| Crystal | System | Method | Remark | EA [eV] |
|---|---|---|---|---|
| SnSSe | 2D form, bilayer, parallel stacking, Se over Se | HSEsol | doubtful | 5.5 |